Computed values

According to r2SCAN, Ru-for-Ni substitution at the Σ5 (310)[001] symmetric tilt grain boundary in NiAl of CsCl type (solute swapped for a Ni atom 1.2 Å from the plane of the boundary, one per 0.78 nm² of boundary area) (remark: not checked against measurements) has an energy of the segregated solute minus that of the solute on a substitutional site in bulk NiAl of 0.28 eV.